Calculated properties

With r2SCAN meta-GGA, we obtain for a neutral Co vacancy in YHfCo4 in F-43m (24-atom cell) (remark: doubtful: two programs disagree under PBEsol) a net spin magnetic moment per cell of 14.44 μB.
Calculations on the Ag_Mn defect in tau-MnAl in P4/mmm (1 in every 16 substituted) with r2SCAN meta-GGA (remark: doubtful) yield a net spin magnetic moment per cell of 40.78 μB.